DFT results

crystal & space group & system & functional & remark & result \\
\hline
CaSb2O6 & P-31m, no. 162 & on the lattice of PbSb2O6 & DFT (PBEsol) & - & frequency of the lowest Γ-point optical mode (negative values denote imaginary frequencies) 121.8 cm-1; average high-frequency dielectric constant 3.553; isotropically averaged refractive index n(λ → ∞) 1.885; birefringence (ne − no) -0.207 \\
BaCaZr2O6 & Pmm2, no. 25 & - & rigid-ion Morse (force field) & - & frequency of the lowest Γ-point optical mode (negative values denote imaginary frequencies) 88.08 cm-1 \\
Lu2AgTl & Fm-3m, no. 225 & - & r2SCAN meta-GGA & doubtful: the pseudopotential, basis or grid may have caused an error & frequency of the lowest Γ-point optical mode (negative values denote imaginary frequencies) 66.72 cm-1 \\
TiSeTe & - & ultrathin sheet & DFT (PBE) & - & frequency of the lowest Γ-point optical mode (negative values denote imaginary frequencies) 71.84 cm-1 \\